[SCAN] alpha-arsenic tritelluride (space group C2/m, monoclinic), substitutional Zr on the Te site (Zr_Te) (site 1 of 3), 1 in 18 (remark: doubtful: it includes the strain energy of another functional's geometry): ΔE_sub = -0.2 eV
[HISS] CaPtGe (space group P21/c): calculated E_gap = 0.0 eV
[PBEsol] perovskite bismuth indate(100) surface (space group Pna21, orthorhombic), 11.9 Å film: CBM depth below vacuum = 3.7 eV
[HSE06] Hf4O, (010) film, about 14 Å thick, with Ti for the outermost Hf: density of states within about 0.2 eV of the Fermi energy = 0.352 states/eV per atom, spin polarization around the Fermi energy = -10.99 %, largest atomic spin magnetic moment = 1.134 μ_B